Simulation summary

Compound	System	Method	Remark	Result
amorphous In-Ga-Zn oxide (In:Ga:Zn = 3:1:2)	H atom (neighbours In at 1.78 Å (which has 4 O), In at 2.29 Å (5 O); nearest O at 2.52 and 2.97 Å) at an O vacancy holding one H (charge +1; as H on metal; the missing O was bonded to 2 In and 1 Ga; nearest metals In at 2.0 Å, In at 2.4 Å, Ga at 2.4 Å, Ga at 3.2 Å and Zn at 3.5 Å)	HSE06 on r2SCAN geometries	such values missed their lab check, which had only other elements; a learned potential made the glass	²H quadrupole coupling constant C_Q 0.061 MHz; asymmetry parameter η of the electric field gradient tensor 0.09
unmodified Cu$_2$O (111) surface	ordered monolayer of the thiol C11H25NS (R-SH → RS* + H*, R = 11-aminoundecyl, H* on a surface anion)	rev-vdW-DF2	this kind of calculation missed its lab check; a non-stoichiometric surface may be more stable; at one density or more, the molecules pull a cation off the surface, and may etch it; at one density or more, includes a rearrangement of the surface	surface density that minimises the energy per molecule, of the two values 3.23 and 4.84 4.84 molecules/nm²